Computed values

r2SCAN+rVV10 predicts that I adsorbed on clean InP(110), coverage 4.1 nm⁻² (1.47 nm² surface cell) (remark: a rebuilt layer, which a real surface needn't reach; from a provisional projection) has a bond-averaged I-In ICOHP for added I atoms with In coordination number 1 of -4.55 eV and an ICOBI bond index of the I–In bonds, averaged over added I with In coordination number 1 of 0.85.